[PBEsol] AuIn2Ga [R3m]: mean atomic volume = 22.9 Å³ per atom